Computed values

TaNa5O5 (#15) by r2SCAN shifted to the HSE06 gap -> index of refraction for b-polarized light (589 nm) 1.69, refractive index at 35° from [001] at a wavelength of 589 nm 1.71, refractive index for 589 nm light polarised at an angle of 52° to the a-axis 1.74
Au2AgPdBa8 (#10) by DFT (r2SCAN) -> orbital-resolved DOS at E_F for Ba 5d (eV⁻¹ per Ba atom) 0.75, orbital-resolved DOS at E_F for Pd 4d (eV⁻¹ per Pd atom) 0.048, orbital-resolved DOS at E_F for Ag 4d (eV⁻¹ per Ag atom) 0.014, orbital-resolved DOS at E_F for Au 5d (eV⁻¹ per Au atom) 0.022
Pd3Ni2Co4 (#12) by DFT (r2SCAN) -> total magnetic moment per atom 1.12 μB/atom
C24H30O18P6Tb2 (#2) by r2SCAN+rVV10 -> electron effective mass at 8° from the a axis 1.4 mₑ, effective electron mass at 18° to the b* axis 4.3 mₑ